Computed values

compound, case, theory, net restoring force F acting on the recoiling AlF at 226.79 fs [eV/Å], net restoring force F acting on the recoiling AlF at 295.44 fs [eV/Å], net restoring force F acting on the recoiling AlF at 383.71 fs [eV/Å], net restoring force F acting on the recoiling AlF at 485.05 fs [eV/Å], net restoring force F acting on the recoiling AlF at 576.58 fs [eV/Å]
F/Al(110) at a coverage of 6.7 atoms/nm², "recoil ejection of AlF from the surface, kick along the outward normal to the group AlF as a whole with ligands that it shared with its neighbours, which has 7 Al-Al and 1 F-Al bonds to the surface and whose Al lies 3.85 Å below the highest atom, 0.90 nm² cell at 0 K, one trajectory after a recoil of 4.446 eV", r2SCAN molecular dynamics, 0.09, 0.03, 0.04, -0.03, -0.07